Calculated properties

orthorhombic As4 Hf1 Nb1 Ti4 Zr2 (Amm2, #38) by MACE-MPA-0 (machine-learned potential) -> volume per atom 17.1 Å3/atom
orthorhombic Cd3 Hg1 Te4 (Fmm2, #42) by DFT (r2SCAN) -> volume per atom 35.3 Å3/atom
trigonal Cd5 Hg3 S8 (P3m1, #156), P3m1 chemical order, 12% hetero-pairs by Stillinger-Weber (force field) -> volume per atom 24.9 Å3/atom
orthorhombic Ba1 Mn1 O4 Zn1 (Fmm2, #42) by PET-OMat-S (machine-learned potential) -> volume per atom 14.4 Å3/atom